Calculated properties

crystal  space group  theory  density [g/cm³]  energy above competing phases [meV/atom]  cohesive energy [eV/atom]
rhombohedral lithium strontium niobium oxide (LiSr3NbO6)  R-3c  r2SCAN  4.92  -13  5.78